Calculated properties

* first saddle point along the Si–Ge bond-breaking path for Si(GeH3)(SiH3)(OH)-GeH3 (SiGe cluster model) + H2O in the aqueous phase, 3 further explicit waters, in pure water, direct path with no adduct; at this point: Si-O forms, Si-Ge breaks and 2 H transfers: ωB97M-V/SMD//B3LYP-D4 Si-Ge Wiberg bond order (bond to the leaving group) 0.46, central Si atomic charge (IAO) 0.93 e, charge of the departing Ge atom in the intrinsic atomic orbital basis -0.19 e, Wiberg bond order of the Si–O bond being formed 0.52
* first transition state in the aqueous oxidation of the Si-Ge bond of Si(OH)3-Ge(SiH3)3 (a cluster model of SiGe) by peracetic acid, 3 further explicit waters, etchant at 1 mol/L, multistep oxidation; at this point: Si-O forms and H transfer: ωB97M-V/SMD//B3LYP-D4 Si-Ge Wiberg bond order (bond to the leaving group) 0.83, central Si atomic charge (IAO) 1.58 e, charge of the departing Ge atom in the intrinsic atomic orbital basis -0.38 e, Wiberg bond order of the Si–O bond being formed 0.23
* first transition state in the aqueous cleavage of the Si-Ge bond of Si(OH)2-Ge on an edge of a ten-atom cage cut from silicon and capped with H, as on a (100) face, with Si elsewhere (a cluster model of SiGe) by OH⁻, 3 further explicit waters, etchant at 1 mol/L, associative path; at this point: Si-O forms: ωB97M-V/SMD//B3LYP-D4 Si-Ge Wiberg bond order (bond to the leaving group) 0.82, central Si atomic charge (IAO) 1.18 e, charge of the departing Ge atom in the intrinsic atomic orbital basis -0.18 e, Wiberg bond order of the Si–O bond being formed 0.19
* second intermediate on the aqueous F⁻ pathway for breaking the Si-Ge bond of the SiH2(GeH3)-GeH3 cluster representing SiGe, 4 further explicit waters, etchant at 1 mol/L, associative path; at this point: with the bond broken and a new group on the center: ωB97M-V/SMD//B3LYP-D4 Si-Ge Wiberg bond order (bond to the leaving group) 0.07, central Si atomic charge (IAO) 0.87 e, charge of the departing Ge atom in the intrinsic atomic orbital basis -0.33 e, new-bond Si–F Wiberg index 0.53
* transition state in the aqueous oxidation of the Si-Ge bond of Si(GeH3)3-GeH3 (a cluster model of SiGe) by peracetic acid with HF, 3 further explicit waters, etchant at 1 mol/L, its parts already together, one-step oxidation; at this point: Si-O forms, Ge-O forms, Si-Ge breaks, O-O breaks and 3 H transfers: ωB97M-V/SMD//B3LYP-D4 Si-Ge Wiberg bond order (bond to the leaving group) 0.80, central Si atomic charge (IAO) 0.35 e, charge of the departing Ge atom in the intrinsic atomic orbital basis 0.22 e, Wiberg bond order of the Si–O bond being formed 0.39
* first activated complex in the wet oxidation of the Si-Ge bond of SiGe cluster Si(OH)2F-GeH3 by HO2⁻ in aqueous solution, 3 further explicit waters, etchant at 1 mol/L, multistep oxidation; at this point: Si-O forms: ωB97M-V/SMD//B3LYP-D4 (remark: the vibrations don't confirm a saddle) Si-Ge Wiberg bond order (bond to the leaving group) 0.88, central Si atomic charge (IAO) 1.63 e, charge of the departing Ge atom in the intrinsic atomic orbital basis 0.12 e, Wiberg bond order of the Si–O bond being formed 0.04
* first intermediate in the aqueous cleavage of the Si-Ge bond of SiH2-Ge on an edge of a ten-atom cage cut from silicon and capped with H, as on a (100) face, with Si elsewhere (a cluster model of SiGe) by HF, 3 further explicit waters, etchant at 1 mol/L, associative path; at this point: adduct: ωB97M-V/SMD//B3LYP-D4 Si-Ge Wiberg bond order (bond to the leaving group) 0.70, central Si atomic charge (IAO) 0.64 e, charge of the departing Ge atom in the intrinsic atomic orbital basis -0.25 e, new-bond Si–F Wiberg index 0.33